DFT results

Task: estimate the r2SCAN on r2SCAN+rVV10 geometries result for a C atom (in C3H8N; bonded to 2 H, N and C; one of 2 alike) of reacted Hf(NEtMe)4 (split into C6H16HfN2 (on O and Si) and 2 × C3H8N (on Si)) on dried a-SiO2 slab with a free OH coverage of 1.4 nm⁻² and strained Si exposed at the surface (coverage 0.69 per nm²) (remark: one small patch, and a learned potential made the glass; the surface is metastable, as it has a lower form; other products may be lower).
Answer: ground-state QTAIM charge of C 0.43 e, final-state partial charge on C from Bader analysis, including the charge of the core hole -0.73 e, increase in the adsorbate's Bader electron population with the core hole (an overestimate of the charge transfer) 0.09 and range of initial-state C 1s core-level shifts among like atoms (max − min) 0.21 eV

Q: What does r2SCAN on r2SCAN+rVV10 geometries give for a C atom (in C5H3F6O2; bonded to 3 F and C; one of 2 alike) of reacted hexafluoroacetylacetone (enol) (turned into C5H3F6O2 (with H from the slab, on Si)) on Si(111), with one H on each top Si atom (coverage 0.87 per nm²) (remark: other products may be lower; less sure, as electrons probably drifted into a level that the hole pulls down)?
A: The final-state partial charge on C from Bader analysis, including the charge of the core hole is 0.85 e and the increase in the adsorbate's Bader electron population with the core hole (an overestimate of the charge transfer) is 0.08.

Q: What does r2SCAN on r2SCAN+rVV10 geometries give for a C atom (in C14H17Ru; bonded to H, 2 C and Ru; one of 7 alike) of the adsorbed product of the step Ru(EtCp)2 → C14H17Ru* + H* (Ru(EtCp)2 dissociates at a C-H bond of an ethyl's CH3) on bare Ir(111) slab (coverage 0.98 per nm²) (remark: the product may have lower forms; a charge-transfer final state, so the main line may lie higher)?
A: The final-state partial charge on C from Bader analysis, including the charge of the core hole is -1.21 e and the increase in the adsorbate's Bader electron population with the core hole (an overestimate of the charge transfer) is 0.59.

Task: estimate the r2SCAN on r2SCAN+rVV10 geometries result for a C atom (bonded to 2 H, and to 3 Ru of the surface) of intact adsorbed CH2 on bare Ru(0001) slab (coverage 0.99 per nm²).
Answer: ground-state QTAIM charge of C -0.52 e, final-state partial charge on C from Bader analysis, including the charge of the core hole -1.11 e and increase in the adsorbate's Bader electron population with the core hole (an overestimate of the charge transfer) 0.99

Q: What does r2SCAN on r2SCAN+rVV10 geometries give for a C atom (bonded to N and 2 C; 3.3 Å above the adsorbate-free surface's top heavy atom) of intact adsorbed benzotriazole on bare TiN(100) surface (coverage 0.86 per nm²)?
A: The ground-state QTAIM charge of C is 0.39 e, the final-state partial charge on C from Bader analysis, including the charge of the core hole is -0.82 e and the increase in the adsorbate's Bader electron population with the core hole (an overestimate of the charge transfer) is 0.90.

Task: estimate the r2SCAN on r2SCAN+rVV10 geometries result for a C atom (bonded to 3 H and O) of intact adsorbed SiMe3(OMe) on bare RuAl(110) (coverage 1.00 per nm²) (remark: at best metastable, as a reacted form is lower).
Answer: ground-state QTAIM charge of C 0.47 e, final-state partial charge on C from Bader analysis, including the charge of the core hole -0.60 e and increase in the adsorbate's Bader electron population with the core hole (an overestimate of the charge transfer) 0.40

Q: What does r2SCAN on r2SCAN+rVV10 geometries give for a C atom (in C6H17HfN2O; bonded to 2 H, N and C; one of 2 alike) of the adsorbed product of the step O-Hf(NEtMe)3* + H2O → O-Hf(NEtMe)2(OH)* + HNEtMe (earlier: Hf(NEtMe)4 binds at O-H and loses NEtMe as HNEtMe) on hydroxylated (-111) face of monoclinic-phase HfO2 bearing 2.3 terminal and 2.3 bridging OH groups per square nanometer (coverage 0.76 per nm²) (remark: the product may have lower forms)?
A: The ground-state QTAIM charge of C is 0.36 e, the final-state partial charge on C from Bader analysis, including the charge of the core hole is -0.73 e, the increase in the adsorbate's Bader electron population with the core hole (an overestimate of the charge transfer) is 0.14 and the range of initial-state C 1s core-level shifts among like atoms (max − min) is 0.06 eV.

Q: What does r2SCAN on r2SCAN+rVV10 geometries give for a C atom (in C9H24HfN3; bonded to 2 H, N and C; C-N 1.49 Å, C-C 1.52 Å; one of 2 alike) of the adsorbed product of the step Hf(NEtMe)4 → Hf(NEtMe)3* + NEtMe* on clean α-Al2O3(0001) (coverage 0.73 per nm²) (remark: the product may have lower forms)?
A: The ground-state QTAIM charge of C is 0.32 e, the final-state partial charge on C from Bader analysis, including the charge of the core hole is -0.75 e, the increase in the adsorbate's Bader electron population with the core hole (an overestimate of the charge transfer) is 0.13 and the range of initial-state C 1s core-level shifts among like atoms (max − min) is 0.16 eV.